Computed values

We ran r²SCAN on a periodically ordered alloy containing 1 Bi_W per 16 W lattice sites in wolfram [Im-3m] (neutral W15Bi supercell, space group Pm-3m, uniaxial tension along [100], transverse stresses relaxed) and found that its transverse strain ε⊥ orthogonal to [010] and the load under an applied tensile strain of 15% is -4.8 %, its transverse strain ε⊥ orthogonal to [010] and the load under an applied tensile strain of 17.5% is -5.7 % and its transverse strain ε⊥ orthogonal to [010] and the load under an applied tensile strain of 20% is -6.8 %.
We ran r²SCAN on a periodically ordered alloy containing 1 Bi_Ge per 16 Ge lattice sites in germanium [Fd-3m] (Ge15Bi (F-43m), uncharged cell, stretched in the [111] direction with all other strains free to relax) and found that its [1-10] lateral strain at a longitudinal tensile strain of 1% is -0.3 %, its [1-10] lateral strain at a longitudinal tensile strain of 2.5% is -0.6 %, its [1-10] lateral strain at a longitudinal tensile strain of 5% is -1.0 %, its [1-10] lateral strain at a longitudinal tensile strain of 7.5% is -1.4 %, its [1-10] lateral strain at a longitudinal tensile strain of 10% is -1.6 % and its [1-10] lateral strain at a longitudinal tensile strain of 11.2% is -1.8 %.
When an ordered alloy with Ta on 1 of 16 Cu sites in Cu [Fm-3m] (neutral Cu15Ta cell of symmetry Im-3m, in tension along [110], other stresses relaxed) is calculated with r²SCAN, the [001] lateral strain at a longitudinal tensile strain of 1% is -0.9 %, the [001] lateral strain at a longitudinal tensile strain of 2.5% is -2.4 %, the [001] lateral strain at a longitudinal tensile strain of 5% is -5.1 %, the [001] lateral strain at a longitudinal tensile strain of 6.2% is -6.6 % and the [001] lateral strain at a longitudinal tensile strain of 7.5% is -8.2 %.
When a periodically ordered alloy containing 1 S_Mo per 16 Mo lattice sites in molybdenum [Im-3m] (Mo15S (P4mm), uncharged cell, stretched in the [100] direction with all other strains free to relax) is calculated with r²SCAN (remark: the cell distorts with no load, and only one orientation of that was followed), the [010] lateral strain at a longitudinal tensile strain of 15% is -3.5 %, the [010] lateral strain at a longitudinal tensile strain of 17.5% is -4.1 % and the [010] lateral strain at a longitudinal tensile strain of 20% is -4.9 %.
We ran r²SCAN on elemental ruthenium [Fm-3m] ([221] tensile deformation with full transverse and shear relaxation) and found that its [1-10] lateral strain at a longitudinal tensile strain of 1% is -0.1 % and its [1-10] lateral strain at a longitudinal tensile strain of 2.5% is -0.1 %.
We ran r²SCAN on niobium trialuminide [I4/mmm] (D022 structure, uniaxial tension along [100] at a constant hydrostatic tension of 2 GPa, all other stress components relaxed, stress and strain measured from the hydrostatic state) and found that its transverse strain ε⊥ orthogonal to [010] and the load under an applied tensile strain of 1% is -0.1 %, its transverse strain ε⊥ orthogonal to [010] and the load under an applied tensile strain of 2.5% is -0.2 %, its transverse strain ε⊥ orthogonal to [010] and the load under an applied tensile strain of 5% is -0.4 %, its transverse strain ε⊥ orthogonal to [010] and the load under an applied tensile strain of 7.5% is -0.4 %, its transverse strain ε⊥ orthogonal to [010] and the load under an applied tensile strain of 10% is -0.4 % and its transverse strain ε⊥ orthogonal to [010] and the load under an applied tensile strain of 12.5% is -0.3 %.
When nickel monoaluminide [Pm-3m] (relaxed [100] tensile loading at a fixed hydrostatic pressure of −2 GPa, stress and strain measured from equilibrium at that pressure) is calculated with r²SCAN (remark: past the first instability in r2SCAN), the transverse strain ε⊥ orthogonal to [010] and the load under an applied tensile strain of 55% is -11.2 %, the transverse strain ε⊥ orthogonal to [010] and the load under an applied tensile strain of 57.5% is -11.2 %, the transverse strain ε⊥ orthogonal to [010] and the load under an applied tensile strain of 60% is -11.3 %, the transverse strain ε⊥ orthogonal to [010] and the load under an applied tensile strain of 62.5% is -11.4 %, the transverse strain ε⊥ orthogonal to [010] and the load under an applied tensile strain of 65% is -11.5 % and the transverse strain ε⊥ orthogonal to [010] and the load under an applied tensile strain of 67.5% is -11.5 %.
When niobium(III) nitride [Fm-3m] (constant hydrostatic P = 8 GPa, tension ∥ [111], other σij relaxed, σ and ε referenced to the state under P alone) is calculated with r²SCAN (remark: in r2SCAN the structure is unstable, or nearly so, even before it's strained), the [1-10] lateral strain at a longitudinal tensile strain of 55% is -9.9 %, the [1-10] lateral strain at a longitudinal tensile strain of 57.5% is -10.0 % and the [1-10] lateral strain at a longitudinal tensile strain of 60% is -10.2 %.
When hafnium diboride [P6/mmm] (AlB2 structure, under uniaxial tensile stress along [0001]) is calculated with r²SCAN, the transverse strain ε⊥ orthogonal to [2-1-10] and the load under an applied tensile strain of 15% is -2.0 %, the transverse strain ε⊥ orthogonal to [2-1-10] and the load under an applied tensile strain of 17.5% is -2.2 %, the transverse strain ε⊥ orthogonal to [2-1-10] and the load under an applied tensile strain of 20% is -2.4 %, the transverse strain ε⊥ orthogonal to [2-1-10] and the load under an applied tensile strain of 22.5% is -2.6 %, the transverse strain ε⊥ orthogonal to [2-1-10] and the load under an applied tensile strain of 25% is -2.7 % and the transverse strain ε⊥ orthogonal to [2-1-10] and the load under an applied tensile strain of 27.5% is -2.8 %.
When gallium(III) antimonide [F-43m] ([110] tensile deformation with full transverse and shear relaxation) is calculated with r²SCAN, the [001] lateral strain at a longitudinal tensile strain of 25% is -15.2 % and the [001] lateral strain at a longitudinal tensile strain of 27.5% is -18.1 %.
We ran r²SCAN on platinum dialuminide [Fm-3m] (fluorite structure, [111] tension at a constant hydrostatic pressure of 8 GPa, other stress components relaxed, stress and strain relative to the hydrostatic state) (remark: past the first instability in r2SCAN) and found that its [1-10] lateral strain at a longitudinal tensile strain of 37.5% is -11.2 %.
When nickel [Fm-3m] ([100] tensile deformation with full transverse and shear relaxation) is calculated with GGA-PBEsol (remark: past the first instability in PBEsol), the transverse strain ε⊥ orthogonal to [010] and the load under an applied tensile strain of 30% is -5.9 %, the transverse strain ε⊥ orthogonal to [010] and the load under an applied tensile strain of 32.5% is -6.2 %, the transverse strain ε⊥ orthogonal to [010] and the load under an applied tensile strain of 35% is -6.3 %, the transverse strain ε⊥ orthogonal to [010] and the load under an applied tensile strain of 37.5% is -6.5 %, the transverse strain ε⊥ orthogonal to [010] and the load under an applied tensile strain of 40% is -6.7 % and the transverse strain ε⊥ orthogonal to [010] and the load under an applied tensile strain of 42.5% is -6.9 %.
When zinc monoxide [P63mc] (WZ, [0001] compression, other σij = 0) is calculated with r²SCAN, the transverse strain perpendicular to the loading direction and to [2-1-10] at 10% compressive strain is 3.7 % and the transverse strain perpendicular to the loading direction and to [2-1-10] at 12% compressive strain is 4.5 %.